DFT results

Q: What does r²SCAN+rVV10 give for tetragonal P42/nmc ZrO2 with Sc and Nb substituting 12.5% and 12.5% of the cations, respectively (stress-free, one quasi-random Zr24Sc4Nb4O64 cell)?
A: The effective coordination number of Sc is 6.6, the mean bond length of Sc is 2.167 Å, the effective coordination number of Zr is 6.7, the mean bond length of Zr is 2.151 Å, the effective coordination number of Nb is 4.6 and the mean bond length of Nb is 1.941 Å.

Task: estimate the HSE06 + one-dimensional multiphonon theory result for Ga on Si's site next to a vacancy of Si in diamond cubic Si (Fd-3m) (net spin 0 μB at charge +1 and 1 μB at charge 0) (remark: such values missed their lab check badly, and real capture can be far faster).
Answer: direct multiphonon capture cross-section at 300 K (hole capture at charge 0) 2.3e-14 cm², direct multiphonon capture cross-section at 150 K (hole capture at charge 0) 1.7e-14 cm², direct multiphonon capture cross-section at 450 K (hole capture at charge 0) 2.5e-14 cm², direct multiphonon capture coefficient at 300 K (hole capture at charge 0) 3.6e-07 cm³/s and activation energy of the capture cross-section near 300 K (hole capture at charge 0) 0.01 eV

Q: What does r2SCAN give for the H-O pair (interstitial H and interstitial O) in Cu (Fm-3m) (108-site supercell)?
A: The H-O distance (in the most stable configuration found) is 2.64 Å.

Task: estimate the PBE0-D3(BJ) result for gaseous NiBr.
Answer: Ni-Br distance (centre to ligand) 2.182 Å, intrinsic atomic orbital charge on the central Ni 0.54 e and Bader charge on the central Ni 0.49 e

Task: estimate the HSE06 (partly with r²SCAN force constants) + T-matrix and Boltzmann transport result for interstitial aluminum in 3C-SiC (charge +3, no free-carrier scattering, 1e20 defects/cm³, 300 K, relaxation-time approximation) (remark: the same calculation in r2SCAN missed its lab check on dopants that give free carriers; the defect's scattering is probably a little low; may not be converged in the phonon mesh).
Answer: phonon frequency (below which 50% of the heat is carried) 3.4 THz and phonon mean free path (below which 50% of the heat is carried) 1000 nm

Task: estimate the ωB97M-V//r²SCAN+rVV10 result for the reaction AsH3(g) → AsH2* + H* (dissociative adsorption; AsH2 goes to the Ga atom and H to the P atom) at two bonded surface atoms (bare Ga and bare P) on adsorbate-free In0.5Ga0.5P(110) (1.36 nm² cell) (remark: not checked against measurements; one random arrangement of the alloy).
Answer: adsorption energy before reaction (negative if bound) -0.65 eV and reaction energy (from the separated reactants to the product) -0.98 eV

Q: What does r²SCAN with semicore states give for an O atom (bonded to 1 In and 3 Ga at 1.88 to 2.62 Å) in low-density amorphous InGaZnO4 (5.53 g/cm³) (defect-free, quenched sample 7) (remark: such values missed their lab check; a learned potential made the glass; the sign means little, as η is near 1)?
A: The quadrupole coupling C_Q of ¹⁷O is -3.64 MHz.

Q: What does HSE06 + Boltzmann transport with a constant mean free path give for rock-salt YP (Fm-3m) (r2SCAN structure) (remark: not checked against measurements; its Fermi surface is small, so slight doping could change this greatly)?
A: The transverse orbital magnetoresistance Δρ/ρ (averaged over three axes, with field times mean free path at 100 T nm) is 3.8 %, the transverse orbital magnetoresistance Δρ/ρ (averaged over three axes, with field times mean free path at 1000 T nm) is 180 %, the longitudinal orbital magnetoresistance Δρ/ρ (averaged over three axes, with field times mean free path at 100 T nm) is 0.33 % and the longitudinal orbital magnetoresistance Δρ/ρ (averaged over three axes, with field times mean free path at 1000 T nm) is 2.1 %.

Q: What does scalar-relativistic LDA give for an isolated neutral Ti–Pb atom pair (lowest electronic state found, head-on collision, by centre-of-mass energy) (remark: not checked against measurements)?
A: The distance of closest approach (at 300 eV) is 0.890 Å, the distance of closest approach (at 1000 eV) is 0.650 Å and the distance of closest approach (at 3000 eV) is 0.4631 Å.

Task: estimate the LC-ωPBE-D3(BJ)/SMD//B3LYP-D4 result for the aqueous reaction HF + H6O9Si3 (SMILES O[Si]1(O)O[Si](O)(O)O[Si](O)(O)O1) → Si(OH)3(OSi(OH)2(OSiF(OH)2)) (undissociated molecules at 1 mol/L in pure water, no explicit solvent) (remark: checked against only a few measurements; the continuum hydrates HF too weakly).
Answer: Gibbs energy of reaction at 25 °C -12.3 kJ/mol

Q: What does RPBE//rev-vdW-DF2 give for *TiI2 + *H → *TiI + *HI on the mixed N/Ti-terminated TiN(100) surface (remark: the saddle is mainly another motion than the bond's breaking)?
A: The activation barrier from the separately adsorbed reactants is 2.43 eV.

Q: What does RPBE//rev-vdW-DF2 give for HCl* on Cl-precovered Mo(110), 8.9 Cl nm⁻² (1.12 nm² cell) (remark: the same calculation in rev-vdW-DF2 missed its lab check on clean surfaces)?
A: The adsorption energy (negative if bound) is 0.08 eV.